Computed values

When an ultrathin sheet of ordered Sb2S1.5Te1.5 [Cm] (1 layer thick) is calculated with HSE06@PBE, the theoretical direct band gap is 1.371 eV.

We ran GGA-PBE on FeLiAs(100) surface [P4/nmm] (5.7 Å thick film) and found that its work function Φ is 4.0 eV.

When Sb4Sn3Ge5 [P2] is calculated with PET-OMAD-S (machine-learned potential) (remark: doubtful: the cell and its end members may not have kept one structure), the energy relative to the composition-weighted average of SbSn2 and SbGe2 in their P2 forms is 15.33 meV/atom.

When Cd3Zn2S3Se2 [Cm] is calculated with revPBE+D3(BJ), the orientationally averaged effective hole mass (harmonic average) is 0.283 mₑ.

We ran GFN1-xTB (tight binding) on the point defect Sn_Ge (site 3 of 4) in Ge4Si3C [P3m1] (substitution level 1/16) (remark: doubtful: the cells may differ in a second way, such as a distortion that only some of them made, so their differences needn't come from the stated change) and found that its density of states within about 0.4 eV of the Fermi energy is 0.184 states/eV per atom.

We ran rev-vdW-DF2 on an ultrathin sheet of HfWSe4 [Cm] (1 layer thick) and found that its work function Φ is 5.7 eV.

When the neutral point defect H_i in B2 HgLi (Li-rich limit, 32-atom supercell) is calculated with GGA-PBE, the defect formation enthalpy ΔH_f is 0.6 eV.

We ran GGA-PBE on a (110) surface slab of VHfO4 (t_film ≈ 7 Å, surface ∥ parent {100}_tet, Se replacing the outermost O) (remark: doubtful) and found that its net spin moment is 0.2 μB/atom.

When a sheet of BiSc2SbTe6 is calculated with HSE, the theoretical energy band gap is 1.4 eV.

We ran GGA-PBE on the point defect Al_Zn (site 2 of 8) in ordered ZnS0.875Se0.125 [Pm] (12.5% Al-doped) and found that its cell parameter a is 6.735 Å, its cell length b is 3.948 Å, its c is 12.63 Å, its average bond length at the dopant site (4 nearest neighbors) is 2.327 Å and its lattice volume change on a per-atom basis is 2.189 %.

When NbSe2 [P63/mmc] is calculated with r²SCAN, the density of states within about 0.4 eV of the Fermi energy is 0.576 states/eV per atom.

We ran r²SCAN on the (11-20) surface of Al2PAs [R3m] (5.9 Å film) and found that its E_vac − E_VBM is 5.7 eV.

We ran GGA-PBEsol on SnSi2GeO8 [P1] and found that its cell volume per atom is 15 Å³ per atom.

When the neutral point defect V_Si (site 3 of 4) in ordered Si0.5Ge0.125Sn0.375 [R3m] (32-atom supercell, referenced to the pure elements) is calculated with GGA-PBEsol, the defect formation enthalpy ΔH_f is 1.4 eV.

When Zn2HgCdS4(11-20) surface [P3m1] (5.9 Å thick film) is calculated with GGA-PBE, the electron affinity is 3.9 eV.

We ran PET-MAD-S 1.6 (machine-learned potential) on WTiCN(11-20) surface [P3m1] (5.7 Å thick film) and found that its γ_surf is 3.4 J/m².

We ran r²SCAN on the neutral point defect V_Ge in GeSi2O6 [C2] (36-atom supercell, referenced to the pure elements) (remark: doubtful: it includes the strain energy of another functional's geometry) and found that its defect formation enthalpy ΔH_f is 12.7 eV.

When RuRh [C2/m] is calculated with LAK, the density of states within about 0.4 eV of the Fermi energy is 1.139 states/eV per atom.

We ran PBE+D3 on the point defect Ga_Al (site 1 of 3) in AlInPAs [P3m1] (substitution level 1/9) (remark: doubtful: it includes the strain energy of another functional's geometry) and found that its energy of substitution is 0.3 eV.

When an ultrathin sheet of WCTe [Cmc21] (1 layer thick) is calculated with PBE+D3(BJ) (remark: doubtful), the cleaving energy is 0.2 J/m².

Measurements on unstrained ZnSe (phase not stated) find a band gap of 2.83 eV (10 K). We ran TPSS on ZnSe [I-4m2] (-1% biaxial strain in the (001) plane) and found that its theoretical maximum gap around the Fermi energy is 1.458 eV and its theoretical energy gap between occupied and unoccupied states is 1.458 eV.

We ran GGA-PBE on ordered ZnSe0.25S0.75 [P-43m] and found that its cell volume per atom is 21 Å³ per atom.

We ran GGA-PBEsol on AlBNP(11-20) surface [P3m1] (9.5 Å thick film) (remark: doubtful: it includes the strain energy of another functional's geometry) and found that its γ_surf is 1.4 J/m².

We ran PBE0@PBE on an ultrathin sheet of ordered In0.375Ga0.625Se and found that its E_vac − E_VBM is 6.7 eV.

We ran DFT-LDA on the neutral point defect V_W in MoW2TaS8 [P-6m2] (36-atom supercell, referenced to the pure elements) (remark: doubtful: it includes the strain energy of another functional's geometry) and found that its defect formation enthalpy ΔH_f is 6.6 eV.

We ran r²SCAN on the (100) surface of CoAuSi2 [Pmn21] (3.5 Å film) (remark: doubtful) and found that its density of states within about 0.2 eV of the Fermi energy is 0.295 states/eV per atom.

When the neutral point defect H_i in ZrHfSi2O8 [I-4m2] (36 atoms/cell) is calculated with r²SCAN, the largest host-atom relaxation distance is 0.419 Å.

Measurements on GaP0.5As0.5 (alloy, F-43m) find a band gap of 2.05 eV. When Ga2PAs [Pmc21] is calculated with GGA-PBEsol, the theoretical energy band gap is 0.9 eV.

We ran PBE+D3(BJ) on ordered Hf0.8Zr0.2Se2 [C2/m] and found that its cell volume per atom is 24 Å³ per atom.

We ran GGA-PBE on the (110) surface of VRuSi [F-43m] (4.0 Å film) (remark: doubtful: it includes the strain energy of another functional's geometry) and found that its γ_surf is 2.0 J/m².

When the point defect Y_Ce in Ru4LaCe [F-43m] (substitution level 1/4) is calculated with GGA-PBEsol, the cell parameter a is 7.526 Å, the average bond length at the dopant site (16 nearest neighbors) is 3.145 Å and the lattice volume change on a per-atom basis is 0.030 %.

When Al2BAs3(11-20) surface [P3m1] (3.8 Å thick film) is calculated with GGA-PBE, the electron affinity is 3.9 eV.